* HfO2 in the monoclinic P21/c structure with 3.12% O-site vacancies, uncompensated, clamped to the polar phase's (001) plane at -2% biaxial strain, in its own lowest orientation, Hf32O62 cell: r2SCAN+rVV10 (remark: not checked against measurements) energy difference from the polar Pca2_1 film, E − E_film(Pca2_1) -28.8 meV per formula unit
* (-111)-oriented monoclinic HfO2 with a hydroxylated surface holding 2.3 terminal OH, 2.3 bridged OH and 2.3 H2O per square nanometre, surface O atom (bonded to Hf, and to Ta of the adsorbate; accepting an H bond from O; 0.3 Å below the adsorbate-free surface's top heavy atom) beside the adsorbed product of the step O-H* + Ta(NMe2)5 → O-Ta(NMe2)4* + HNMe2, coverage 0.76 per nm²: HSE06 ΔSCF on r2SCAN+rVV10 geometries (remark: its lab check passed, but had no case like this; the product may have lower forms) O 1s binding energy (referenced to the vacuum level of the adsorbate-free surface, calibrated to one measured line) 534.77 eV, XPS chemical shift of O 1s from the substrate component 0.05 eV
* amorphous ternary oxide containing gallium and zinc in a mole ratio of 5 to 1, O atom (bonded to 3 Ga and 1 Zn; to 3 Ga without the defect; 3.24 Å from the defect) at interstitial H (charge -1; as a hydroxyl; nearest metals Zn at 2.5 Å, Ga at 2.5 Å, Ga at 2.6 Å, Ga at 2.6 Å and Ga at 2.8 Å): LAK on r2SCAN geometries (remark: such values missed their lab check; a learned potential made the glass; metals trap two of the electrons) ¹⁷O C_Q 3.56 MHz
* 4H-SiC [P63mc], As on Si's site next to interstitial F, 4H polytype, charge 0, on the Si site with 4 C at 1.88 to 1.89 Å, atom: As with 4 C at 1.93 to 1.95 Å, part of the defect: r2SCAN ΔSCF (remark: such values missed their lab check) As 3d XPS chemical shift vs. As on the Si site (q = +1) -0.43 eV, initial-state As 3d binding-energy shift with respect to the As_Si defect with charge +1 -0.40 eV, core-hole screening contribution to the As 3d binding-energy shift with respect to substitutional As_Si with charge +1 -0.03 eV
* corundum (aluminum(III) oxide), Ga_Al–N_O center, charge +2, spin 1/2, about C1 symmetry, nucleus: N with 1 O at 1.44 Å and 3 Al at 1.96 to 2.10 Å, part of the defect and with the most spin: PBEsol on HSE06 geometries isotropic part of the nitrogen-14 hyperfine tensor 21.3 MHz, ¹⁴N dipolar HFCC A_dip (A∥ = A_iso + 2A_dip) 33.9 MHz, e²Qq/h (¹⁴N) -6.95 MHz, spin density integrated over the atom's Voronoi cell 0.632 electrons
* amorphous ternary oxide containing indium and gallium in a mole ratio of 1 to 1, defect-free: r2SCAN ΔSCF (remark: such values missed their lab check; a learned potential made the glass) change in the mean binding-energy difference O 1s minus Ga 2p relative to crystalline β-Ga2O3, mean over 8 quenched samples -0.31 eV, shift of the mean binding-energy separation E_B(O 1s) − E_B(Ga 2p) from its crystalline β-Ga2O3 value, lowest of 8 quenched samples -0.45 eV, ΔΔE_B(O 1s − Ga 2p), atom-averaged, relative to crystalline β-Ga2O3, highest of 8 quenched samples -0.18 eV, sample-to-sample variation (1σ) of the shift in the average O 1s minus Ga 2p binding-energy separation for 8 quenched samples 0.09 eV, Δ⟨BE(O 1s) − BE(In 3d)⟩ vs crystalline In2O3, mean of 8 quenched samples 0.09 eV, change in the mean O 1s − In 3d binding-energy difference relative to crystalline In2O3, lowest of 8 quenched samples 0.01 eV
* a shorted capacitor of polar (Pca21) HfO2 (111) between Ru(0001) electrodes, 6 cation planes thick, hcp Ru strained to fit the film, abrupt single-domain model, polarization counted from cubic fluorite, with 1/2 N added for each outermost cation at its top interface, polarized toward the top interface: PBEsol on r2SCAN+rVV10 geometries (remark: not checked against measurements; includes any change in the interface's reconstruction) nitridation energy of the stoichiometric interface (relative to N2 at 0 K, uncorrected) -1.12 eV per N added
* diamond cubic elemental silicon, Au_Si–Cr_i center, charge -1, spin 2, about Cs symmetry, nucleus: Si with 4 Si at 2.32 to 2.44 Å and 1 Cr at 2.49 Å, 2.49 Å from the atom with the most spin, mean of 2 alike: HSE06 (remark: sensitive to the k-mesh) spin density integrated over the atom's Voronoi cell 0.094 electrons, s-projected spin magnetization within the atom's PAW sphere -0.004 electrons, p contribution to the site's PAW-sphere spin magnetisation 0.017 electrons, d contribution to the site's PAW-sphere spin magnetisation 0.009 electrons
* the reaction Rh(CH2CHCH2)(CO)2* + O* → Rh(CH2CHCH2)(CO)* + CO2* on Rh(111) precovered with 7.9 O per nm², 1.01 nm² cell: harmonic transition-state theory on rev-vdW-DF2 (remark: this method missed its lab check on clean surfaces' barriers; the layer rearranges into a higher form than its reference, and a lower one may exist; the search may have missed a lower arrangement of the layer; may be too fast, as any rise to the separated fragments isn't counted) log10 of the site-normalized forward rate constant in s⁻¹ at unit coverages, 200 °C -0.9, log10 of the site-normalized forward rate constant in s⁻¹ at unit coverages, 300 °C 1.6, log10 of the site-normalized forward rate constant in s⁻¹ at unit coverages, 400 °C 3.3
* elementary step cyclo[CH2CH2CH2CH2CH2]* → cyclo[CH2CH2CH2CH2CH]* + H* on Si-terminated HfSi (210), axes b < c < a: rev-vdW-DF2 transition-state C–H bond length for the bond being broken 1.70 Å, imaginary frequency of the transition state (magnitude, rigid slab) 857 cm^-1, q_Bader(ads) at the TS -0.61 e, zero-point energy correction to the forward activation energy -0.20 eV
* SiH3Cl* → SiH2Cl* + H* on Co/Si-terminated CoSi(100) with 1.9 (EtCp) per nm² already adsorbed, 1.56 nm² cell: rev-vdW-DF2 (remark: not checked against measurements; it may split as it lands) energy of reaction with all species adsorbed separately -0.01 eV
* fcc Cu Σ27 (115)[1-10] STGB with P, substituting for Cu, 3.01 solute atoms per nm²: r2SCAN + Landauer transport (remark: this method missed its lab check on pure metals' clean boundaries; may depend on the cell's size; may not be converged; the boundary changed form in its last relaxation) change in specific resistance relative to the clean grain boundary 0.236 fΩ m², AR 0.358 fΩ m², average electron reflection coefficient 28.8 %, Landauer G/A 0.8050 ×10¹⁵ S/m²
* the reaction SiBrI3* → SiBrI2* + I* on Mo/Si-terminated tetragonal MoSi2(110): harmonic transition-state theory on r2SCAN+rVV10//rev-vdW-DF2 (remark: the same calculation in rev-vdW-DF2 missed its lab check on barriers; the barrier may be too low, as DFT didn't follow the whole path) log10 of the rate constant of the forward reaction in s⁻¹ at 200 °C 9.0, log10 of the rate constant of the forward reaction in s⁻¹ at 300 °C 9.6, log10 of the rate constant of the forward reaction in s⁻¹ at 400 °C 10.1, log10(k_rev/s⁻¹) at 300 °C, per site at unit coverages 1.8, log10 of the fraction of gas-phase collisions with the surface that lead to reaction at 300 °C 0.0
* product complex of the gas-phase protolysis Rh(MeCp)(chd) + HI → Rh(chd)I + MeCpH, singlet; MeCpH: 1-methylcyclopentadiene, chd: 1,3-cyclohexadiene: ωB97M-V//ωB97X-D3(BJ) (remark: not checked against measurements) 298 K enthalpy referenced to the isolated reactants -44.9 kJ mol⁻¹
* argutite (germanium(IV) oxide), Sb_Ge–v_Ge center, in its lowest form at each charge: HSE06 (remark: the supercell may bias an open shell's anisotropy; not checked against measurements) change in charged-state formation energy at E_F = VBM, q = -2, hydrostatic ΔV/V = -1.5% 281 meV, change in charged-state formation energy at E_F = VBM, q = -2, hydrostatic ΔV/V = +1.5% -286 meV, formation enthalpy change of the defect in charge state -2 with -2% equibiaxial strain in the (001) plane, Fermi energy at the valence-band edge 676 meV, formation enthalpy change of the defect in charge state -2 with +2% equibiaxial strain in the (001) plane, Fermi energy at the valence-band edge -646 meV, formation energy at -1% strain under [100] uniaxial stress relative to the unstrained crystal, charge state -2, energetically most favourable orientation, Fermi level at the valence band maximum 89 meV, formation energy at +1% strain under [100] uniaxial stress relative to the unstrained crystal, charge state -2, energetically most favourable orientation, Fermi level at the valence band maximum -94 meV
* nitrogen on the oxygen site with added hydrogen near the interface of a-HfO2 on a-In2O3, 0.6 Å into the amorphous In2O3 from interface 1: HISS (remark: one site in one model; includes a wider rearrangement of the stack; the passivant doesn't stay bonded at the defect; its depth differs with its charge; not checked against measurements) energy gain on capture of a free H atom (positive if bound) without change of the charge state +1 4.17 eV
* clean InP(110), surface In atom (bonded to 3 P, and to N of the adsorbate; 2.4 Å below the adsorbate-free surface's top heavy atom) beside reacted NF3 (split into N (on In and P), 2 × F (on P) and F (on In)), coverage 0.68 per nm²: HSE06 ΔSCF on r2SCAN+rVV10 geometries (remark: its lab check passed, but had no case like this; other products may be lower) XPS chemical shift of In 3d5/2 from the substrate component 0.23 eV
* amorphous In-Ga-Zn-O (In:Ga:Zn = 5:1:6), O atom (neighbours Zn at 2.00 Å (which has 4 O), Zn at 2.01 Å (4 O), In at 2.14 Å (6 O), In at 2.34 Å (6 O)), defect-free, quenched sample 6, 1 eV broadening, energy scale calibrated to ZnO's measured peak: r2SCAN with half a core hole (remark: such values missed their lab check; a learned potential made the glass) O K-edge absorption onset at a cross section of 0.25 Mb 531.75 eV, O K-edge XAS intensity-weighted average energy (IWAE, 528–548 eV) 538.34 eV, energy of the 1st of 2 peaks in the oxygen K-edge X-ray absorption spectrum 533.7 eV, O K-edge XAS peak position (peak 2 of 2) 537.3 eV
* amorphous In-Zn oxide (In:Zn = 1:5), Zn atom (bonded to 5 O at 1.96 to 2.23 Å), defect-free, quenched sample 6: LAK on r2SCAN geometries (remark: such values missed their lab check; a learned potential made the glass; the sign means little, as η is near 1) ⁶⁷Zn quadrupolar coupling constant C_Q -20.2 MHz
* cubic iridium (Ir) [Fm-3m], A-step kink (close-packed edge, square microfacet) on (111) terraces, unreconstructed, from the vicinal (15 13 23) surface with kinks 12.2 Å apart and terraces 8.9 Å wide: PBEsol reduction in kink energy due to relaxation 85 meV, broken-bond count per kink (kinked minus straight step, neighbour cut-off 3.25 Å) 1
* Hf on W's site in amorphous WSi2, mean over sites: PBEsol on r2SCAN geometries (remark: not checked against measurements; a learned potential made the glass; other atoms move most in some hops; only 2 sites gave a value; sites were chosen for an easy hop of the host's atom) activation energy offset from tungsten self-diffusion by vacancy hopping (migration energy difference minus vacancy binding energy) -1.43 eV
* SiO2(101) (α-cristobalite, 4.9 single silanols/nm²), gain peak (mostly the C-H stretch of CH bonded to two C and Ru) in the infrared difference spectrum (after less before, reacting groups only, field normal to the surface, 20 cm-1 line width) of the step O-H* + RuCpEt(CO)2 → O-Ru(C5H5)(CO)2* + C2H6, 1.6 nm² cell: r2SCAN+rVV10 (remark: not checked against measurements; the product may have lower forms) IR intensity gained per cell (single-line equivalent at equal height) 6.5 km/mol
* CH3C* → CH2C* + H* over the clean Al-terminated D023-ZrAl3(110) surface: rev-vdW-DF2 transition-state C–H bond length for the bond being broken 1.66 Å, imaginary frequency of the transition state (magnitude, rigid slab) 552 cm^-1, q_Bader(ads) at the TS -2.19 e, zero-point energy correction to the forward activation energy -0.16 eV
* reaction AlCpCl2* → AlCl2* + (Cp)* on Al/Cu-terminated η2-CuAl(001) (axes b < c < a): optB88-vdW//rev-vdW-DF2 (remark: this method puts whole depositions too far uphill) energy of reaction with all species adsorbed separately 0.11 eV